[DFT-r2SCAN] La2CoNi3As4 (lanthanum cobalt nickel arsenide) (P-4m2, No. 115): magnetic moment per atom = 0.16 μB/atom
[r²SCAN+U] Cs2NpO2Cl4 (cesium neptunyl(VI) tetrachloride) (C2/m, No. 12): magnetic moment per atom = 0.11 μB/atom
[r²SCAN+rVV10] Br6I2PdRb (P1, No. 1): magnetic moment per atom = 0.00 μB/atom
[r²SCAN+rVV10] Co(C2H8N2)(C2O4) (P-1, No. 2): magnetic moment per atom = 0.00 μB/atom
[r²SCAN+rVV10] TiTa2Te4Se2 (P3m1): magnetic moment per atom = 0.00 μB/atom
[DFT-r2SCAN] Ti3Zn2In intermetallic (P4/mmm, No. 123): magnetic moment per atom = 0.00 μB/atom
[DFT-r2SCAN] BiIn2RuO8 (bismuth indium ruthenium oxide) (Cmmm, No. 65): magnetic moment per atom = 0.00 μB/atom
[r²SCAN+rVV10] CsU2S4 (cesium uranium sulfide) (P2/m, No. 10): magnetic moment per atom = 0.71 μB/atom